{"formula": "Ce₂O₃", "sg": "No. 206", "xc": "r2SCAN+U", "stiffness matrix element C11 [GPa]": 171, "stiffness matrix element C12 [GPa]": 97.0, "stiffness matrix element C44 [GPa]": 51.0}
{"formula": "Ca₂Au₂In", "sg": "No. 71", "xc": "DFT-r2SCAN", "stiffness matrix element C11 [GPa]": 95.8, "stiffness matrix element C12 [GPa]": 67.3, "stiffness matrix element C13 [GPa]": 48.2, "stiffness matrix element C22 [GPa]": 88.4, "stiffness matrix element C23 [GPa]": 35.3, "stiffness matrix element C33 [GPa]": 70.1}